{"compound": "MnSnGe", "space_group": "I4mm", "system": "ferromagnetic alignment", "method": "PBEsol", "mean atomic volume [A^3/atom]": 17.1}
{"compound": "AlSiO₃", "space_group": "P-31m", "system": "ε_[1-100] = -1%, uniaxial", "method": "PBEsol", "calculated energy band gap [eV]": 5.18}